Simulation summary

According to harmonic transition-state theory on optB88-vdW//rev-vdW-DF2, the reaction Rh(EtCp)(chd)* + O* → Rh(cyclo[C(CHCH3)CHCHCHCH])(chd)* + OH* on Rh(100) (chd: 1,3-cyclohexadiene) (remark: the same calculation in rev-vdW-DF2 missed its lab check on barriers; a bond is so stretched that an adsorbate may be little more than its pieces; an adsorbate's ring lies on the surface, and has nearly left its metal) has a lg(k_rev/s⁻¹) at 300 °C, site-normalised, unit coverages of -20.0.